DFT results

| Compound | Case | Functional | Bader charge of Ti (ground state) [e] |
|---|---|---|---|
| clean (100) surface of TiN | surface Ti atom (bonded to 5 N, and to N of the adsorbate; 0.1 Å below the adsorbate-free surface's top heavy atom) beside intact adsorbed imidazole, adsorbate coverage of 0.86 per nm² | r2SCAN on r2SCAN+rVV10 geometries | 1.88 |